## hexagonal antiperovskite Ba3SbN, (10-10) slab, Sb termination above Ba, from the bulk band edges
r²SCAN+rVV10 results
CBM depth below vacuum: 2.21 eV

## Ba3NbAsO8 [R-3m, no. 166], random substitutional alloy
r²SCAN results
heat of formation: -2.84 eV per atom

## Heusler GaNbCo2, (1 1 1) slab, a half layer of Ga termination above Co
r²SCAN results
vacuum work function: 4.76 eV

## TcUC2 [Pnma, no. 62], (0 0 1) slab, C termination above U
r²SCAN results
γ_surf: 2.34 J/m2